Calculations on YbTh(PO4)2 (Pc, no. 7) (temperature: 300) with DFT-r2SCAN yield a lattice thermal conductivity along c at 300 K by the Boltzmann equation in r2SCAN of 2.61 W/(m K).